{"formula": "*CHCHO → *C2H2 + *O over Ru(10-11)", "xc": "optB88-vdW//rev-vdW-DF2", "remark": "not checked against measurements", "reaction energy (each species adsorbed separately) [eV]": -0.89}